gas-phase reaction RuCpEt(CO)2 + HF → RuEtF(CO)2 + CpH
functional: CCSD(T)//PBE0-D3(BJ)
remark: not checked against measurements
molar enthalpy of reaction, Δ_rH_m, at 298 K: 170.8 kJ/mol